Simulation summary

compound  space group  functional  remark  formation energy [eV/atom]
PbHg5S6  P3m1  LDA  doubtful: it includes the strain energy of another functional's geometry  -0.28
Ba2Li2STeF2  P4mm  rev-vdW-DF2  -  -2.53
AlInLiSc  Pmmm  RPA@r2SCAN  -  -0.35
C10H4Br2N4S4  P21/c  r2SCAN+D3(BJ)  -  0.12
Bi₂La₈SSeTe₄  C2/m  BEEF-vdW  -  -1.55
MgLuPd4In2  R-3m  PBEsol  -  -0.75
In₄LaRhSi₂  P4/mmm  r2SCAN  -  -0.41
Ge₄SSeTe₂  Cmmm  r2SCAN-L  doubtful: it includes the strain energy of another functional's geometry  -0.03